With r²SCAN, we obtain for Ti6InSn2 in P-62m an electronic density of states near the Fermi level (within about 0.2 eV) of 0.758 states/eV per atom.

With r²SCAN, we obtain for Mg3Rh3Ge in R-3m an electronic density of states near the Fermi level (within about 0.2 eV) of 0.170 states/eV per atom.